## amorphous In-Ga-Zn-O (In:Ga:Zn = 5:1:6), hydroxyl's H at interstitial H (charge +1)
r2SCAN results
remark: such values missed their lab check, which had only other elements; a learned potential made the glass; some sites aren't minima in HSE06; some sites include a lasting rearrangement of the glass
size of the quadrupole coupling C_Q of ²H (mean over 30 sites): 0.240 MHz
size of the quadrupole coupling C_Q of ²H (lowest of 30 sites): 0.128 MHz
size of the quadrupole coupling C_Q of ²H (highest of 30 sites): 0.304 MHz
scatter (1σ) of the size of the quadrupole coupling C_Q of ²H (over 30 sites): 0.051 MHz
size of the quadrupole coupling C_Q of ²H (mean over the 11 sites where its O is bonded to 2 In and 1 Zn): 0.242 MHz
size of the quadrupole coupling C_Q of ²H (mean over the 7 sites where its O is bonded to 3 In): 0.241 MHz

## amorphous indium-zinc oxide (1:2 In:Zn), H on metal at an O vacancy holding two H (charge +2)
r2SCAN results
remark: such values missed their lab check, which had only other elements; a learned potential made the glass
size of the quadrupole coupling C_Q of ²H (mean over 7 sites): 0.045 MHz
size of the quadrupole coupling C_Q of ²H (lowest of 7 sites): 0.031 MHz
size of the quadrupole coupling C_Q of ²H (highest of 7 sites): 0.058 MHz
scatter (1σ) of the size of the quadrupole coupling C_Q of ²H (over 7 sites): 0.009 MHz

## amorphous In-Ga-Zn-O (In:Ga:Zn = 4:1:1), H on metal at interstitial H (charge -1)
HSE06 on r2SCAN geometries results
remark: such values missed their lab check, which had only other elements; a learned potential made the glass; some sites aren't minima in HSE06; some sites include a lasting rearrangement of the glass; most sites probably have a lower form
size of the quadrupole coupling C_Q of ²H (mean over 28 sites): 0.058 MHz
size of the quadrupole coupling C_Q of ²H (lowest of 28 sites): 0.028 MHz
size of the quadrupole coupling C_Q of ²H (highest of 28 sites): 0.081 MHz
scatter (1σ) of the size of the quadrupole coupling C_Q of ²H (over 28 sites): 0.015 MHz
size of the quadrupole coupling C_Q of ²H (mean over the 7 sites where it's bonded to 2 In): 0.054 MHz

## amorphous In-Ga-Zn oxide (In:Ga:Zn = 1:4:1), H on metal at interstitial H (charge -1)
HSE06 on r2SCAN geometries results
remark: such values missed their lab check, which had only other elements; a learned potential made the glass; some sites include a lasting rearrangement of the glass; most sites probably have a lower form
size of the quadrupole coupling C_Q of ²H (mean over the 8 sites where it's bonded to 1 Ga and 1 Zn): 0.067 MHz
size of the quadrupole coupling C_Q of ²H (mean over the 3 sites where it's bonded to 1 In): 0.053 MHz

## amorphous indium-gallium oxide (2:1 In:Ga), hydroxyl's H at interstitial H (charge +1)
HSE06 on r2SCAN geometries results
remark: such values missed their lab check, which had only other elements; a learned potential made the glass; some sites include a lasting rearrangement of the glass
size of the quadrupole coupling C_Q of ²H (mean over the 11 sites where its O is bonded to 3 In): 0.211 MHz
size of the quadrupole coupling C_Q of ²H (mean over the 3 sites where its O is bonded to 1 In and 1 Ga): 0.216 MHz
size of the quadrupole coupling C_Q of ²H (mean over the 7 sites where its O is bonded to 1 In and 2 Ga): 0.207 MHz

## amorphous In-Ga-Zn oxide (In:Ga:Zn = 2:1:1), hydroxyl's H at interstitial H (charge -1; with two electrons trapped on metals)
r2SCAN results
remark: such values missed their lab check, which had only other elements; a learned potential made the glass; most sites may ionize in a larger cell; some sites aren't minima in HSE06; most sites include a lasting rearrangement of the glass; most sites are probably less stable than at charge +1
size of the quadrupole coupling C_Q of ²H (mean over 33 sites): 0.239 MHz
size of the quadrupole coupling C_Q of ²H (lowest of 33 sites): 0.095 MHz
size of the quadrupole coupling C_Q of ²H (highest of 33 sites): 0.300 MHz
scatter (1σ) of the size of the quadrupole coupling C_Q of ²H (over 33 sites): 0.049 MHz
size of the quadrupole coupling C_Q of ²H (mean over the 6 sites where its O is bonded to 2 In and 1 Zn): 0.254 MHz

## amorphous gallium-zinc oxide (1:5 Ga:Zn), H on metal at an O vacancy holding two H (charge +2)
r2SCAN results
remark: such values missed their lab check, which had only other elements; a learned potential made the glass; some sites include a lasting rearrangement of the glass
size of the quadrupole coupling C_Q of ²H (mean over 7 sites): 0.056 MHz
size of the quadrupole coupling C_Q of ²H (lowest of 7 sites): 0.039 MHz
size of the quadrupole coupling C_Q of ²H (highest of 7 sites): 0.072 MHz
scatter (1σ) of the size of the quadrupole coupling C_Q of ²H (over 7 sites): 0.013 MHz
size of the quadrupole coupling C_Q of ²H (mean over the 4 sites where it's bonded to 1 Ga and 1 Zn): 0.066 MHz
size of the quadrupole coupling C_Q of ²H (mean over the 3 sites where it's bonded to 2 Zn): 0.043 MHz